Formula & Method & h_Sb above the clean-surface top atomic plane [Å] & off-centre displacement of the antimony atom [Å] & Nearest Sb–Mo separation [Å] & Nearest Sb–Si separation [Å] & Bader net atomic charge Q(Sb) [e] & Maximum host-atom displacement [Å] \\
\hline
Si-terminated hexagonal MoSi2(10-11) with Sb in place of one Si atom 4.5 Å below the surface & rev-vdW-DF2 & -4.48 & 0.06 & 2.63 & 2.71 & -0.03 & 0.26 \\